Compound	Space group	Case	Method	Result
iridium	Fm3̄m	manganese as a solute on the (111) face, Mn substituting for a mid-terrace surface Ir atom on unreconstructed vicinal (332), close-packed B-type steps (triangular microfacet), terrace width 12.5 Å, one Mn per 8.1 Å of step	r²SCAN+rVV10 on rescaled PBEsol geometries	Mn magnetic moment 3.9 μB
tungsten	Im3̄m	manganese as a solute on the (110) face, unreconstructed vicinal (5 4 1̄) surface, steps along [11̄1], terrace width 11.6 Å, one Mn per 8.2 Å of step length, Mn substituting for a surface-layer W atom in the middle of the terrace	RPBE on rescaled PBEsol geometries	Mn magnetic moment 2.7 μB
Ti₂AlN	P6₃/mmc	Mn at an interstitial site	PBEsol on r²SCAN geometries	Mn magnetic moment 1.26 μB
Ta₂AlC	P6₃/mmc	vacancy-mediated migration of Mn, on the Al sublattice, in a pair with one Al vacancy	r²SCAN	transition-state manganese magnetic moment 3.86 μB; saddle-point relaxation volume 2.4 Å³; shortest Mn–Al separation in the transition-state geometry 2.53 Å; shortest Mn–Ta separation in the transition-state geometry 2.64 Å